DFT results

Within PBEsol, Zn2OCl2 [Fddd] (+0.5% uniaxial strain along [001]) is found to have an electron band mass of 0.30 m_e. Within LDA, 1T-hafnium diselenide [P-3m1, No. 164] is found to have an electron band mass of 0.42 m_e.